First-principles data

Calculations on Y2GaSbO7 in Imma with r²SCAN yield an effective mass of electrons of 0.40 m₀.
With r2SCAN+U, we obtain for double perovskite Tl2NiMnO6 an effective mass of electrons of 0.30 m₀.